According to r2SCAN, the complex formed by a Ge-for-Al substitution and a Mg-for-Al substitution in α-Al$_2$O$_3$ (space group #167) (remark: some electrons of Ge_Al–Mg_Al(-3) may be the host's own) has a complex binding energy for (Ge$_{\mathrm{Al}}$-Mg$_{\mathrm{Al}}$)′′′ from Ge$_{\mathrm{Al}}$′′ + Mg$_{\mathrm{Al}}$′ (energy cost of separating the pair) of -0.64 eV.

According to r2SCAN, the complex formed by a Sc-for-Hf substitution and a Ta-for-Hf substitution in HfZrO$_4$ (space group #7) (ordered alloy) (remark: some electrons of Sc_Hf–Ta_Hf(-5) may be the host's own; some electrons of Ta_Hf(-4) may be the host's own) has a complex binding energy for (Sc$_{\mathrm{Hf}}$-Ta$_{\mathrm{Hf}}$)′′′′′ from Sc$_{\mathrm{Hf}}$′ + Ta$_{\mathrm{Hf}}$′′′′ (energy cost of separating the pair) of -0.35 eV.

According to r²SCAN+rVV10 with HSE06 band edges, antisite Sb on the In sublattice in In$_2$AlSb$_3$ (space group #119) has a ZPL for capture of a valence-band hole (initial charge state 0) of 0.54 eV, an E$_{rel}$ (h⁺ capture at q = 0) of 0.16 eV, an avg. phonon energy (h⁺ capture at q = 0) of 18 meV, a classical activation energy for non-radiative capture of a hole by the defect with charge 0 of 0.22 eV, a PL band maximum ħω_max for radiative capture of a VBM hole in charge state 0 of 0.38 eV and an emission linewidth at 300 K for hole capture by the 0 charge state of 0.22 eV.

According to r2SCAN, the (130) face of BaSc$_2$Si$_3$O$_{10}$ (space group #11) (outermost layer O, subsurface O and O) has an occupied surface-state energy relative to the VBM of 0.83 eV, an energy of the lowest unoccupied surface state below the CBM of 0.45 eV and a mean of the two principal surface stresses (tension positive) of 1.1 N/m.